Q: What does r²SCAN ΔSCF give for the point defect Bi_Sn in rutile SnO2 (charge +1, atom: Sn with 6 O at 2.05 to 2.09 Å, 3.2 Å from the defect) (remark: such values missed their lab check, which had only other elements)?
A: The binding-energy shift of the Sn 3d photoemission peak from its position in the defect-free material is 0.41 eV, the initial-state contribution to the Sn 3d core-level shift relative to the perfect crystal is 0.43 eV and the final-state relaxation contribution to the Sn 3d BE shift from the perfect-lattice value is -0.02 eV.